Formula, Symmetry, Method, V/N [Å³/atom]
ditantalum nitride, P6_3/mmc, PET-MAD-S 1.6 (machine-learned potential), 13.4